With r²SCAN, we obtain for the (110) surface plane of W2Ta3 in I4/mmm a work function of 4.84 eV.
With an optimally tuned hybrid (PBE-based), we obtain for orthorhombic zinc silicon nitride a tuned share of exact exchange at short range of 25.9 % and a spread of the Wannier function that it's tuned on of 1.35 Å².
Calculations on Zn2Na2Se3 in C2/c with r²SCAN yield a binding energy of a hydrogen-like donor of 30.2 meV, an orbital radius of a hydrogen-like donor of 23.7 Å and a static permittivity that screens a point charge of 10.1.
With r2SCAN+rVV10, we obtain for the (110) surface plane of Al2BeSiN4 in I-42m (remark: from the mean of two faces 1.3 eV apart) a semilocal electron affinity of 2.68 eV and a semilocal ionisation energy of 6.69 eV.
Calculations on Cd2MgS3 in Cmc21 with HSE06 yield a calculated least direct gap of 2.93 eV, a density of 3.90 g/cm³ and an energy above competing phases of 5 meV/atom.
Calculations on GdHCl2 in P63/mmc with r2SCAN+rVV10 yield a barrier to sliding of 1.14 meV/Å².
Calculations on the (112) surface of Mn4Fe3Al in C2/m with r²SCAN yield a surface energy of 1.89 J/m2.
With r²SCAN, we obtain for NiNdSi2 in Cmcm a density of 6.26 g/cm³, an energy above competing phases of -32 meV/atom and a states at Fermi level of 0.40 per eV per atom.
Calculations on an interstitial Cl atom in Pt7Ti3 in C2/m with r²SCAN yield a binding energy of one added Cl atom of -3.92 eV, a volume that one added Cl atom takes up of 21.8 Å³ and a change of the cell's net moment with one Cl atom added of 2.09 μB.
With the study of doping limits (r2SCAN, against HSE06's band edges), we obtain for GaInAg2S4 in I-42m a n-type doping limit below the conduction-band bottom of 0.09 eV.
Calculations on Sn7Be8TaAs16 in I-4 with r2SCANh yield a volume of 22.0 Å³/atom.
Calculations on TaNi5Cu2 in I4/mmm with r²SCAN yield a bulk modulus of 213 GPa.
Calculations on the (100) surface plane of Ag2TeSe3 in Cc with r2SCAN+rVV10 yield a surface energy of 0.55 J/m2.
Calculations on the (100) surface plane of Sn2BeMgP4 in I-4 with r²SCAN yield an adsorption energy of whole H2 in r2SCAN of -0.10 eV.
With r²SCAN, we obtain for Cd4Zr3 in I4/mmm a volume of 21.5 Å³/atom.
Calculations on ZrNb3C in Pnma with r²SCAN yield a volume of 16.2 Å³/atom.
With r²SCAN, we obtain for SrCu2O4 in P4/mnc a shear modulus of 29 GPa and a Young's modulus of 76 GPa.
Calculations on BaPt2P3 in P21/c with HSE06 yield a calculated least direct gap of 0.87 eV and a calculated band gap with spin-orbit coupling of 0.46 eV.
With r²SCAN, we obtain for a dilute solid solution of gold in Hf5ScN5 in C2/m a heat of solution of Au of 2.91 eV, a heat of solution of Au at saturation of 3.94 eV and a change of volume by one atom of Au of 4.8 Å³.
Calculations on Cr3TlS5 in C2/m with r2SCAN+rVV10 yield a volume of 18.8 Å³/atom.
Calculations on PtCuLa4Ba2O10 in Cmmm with r2SCAN+U yield a bulk modulus of 124 GPa.
With HSE06, we obtain for RhSbAs in P21/c a complexity factor of the holes in HSE06 of 5.4, a hole mass in HSE06, in the lightest direction of 0.24 mₑ, a hole mass in HSE06, in the heaviest direction of 0.90 mₑ, a least vertical distance from the holes' band to the next, near its edge, in HSE06 of 0.04 eV, an assured complexity factor of the holes in HSE06 of 2.9 and an assured density-of-states mass of the holes in HSE06 of 0.65 mₑ.
Calculations on rubidium metavanadate (RbVO3) in Pbcm with the study of doping limits (r2SCAN, against HSE06's band edges) yield a n-type doping limit below the conduction-band bottom of 0.19 eV.
Calculations on MnIrSi in Pnma with r²SCAN yield a volume of 14.2 Å³/atom.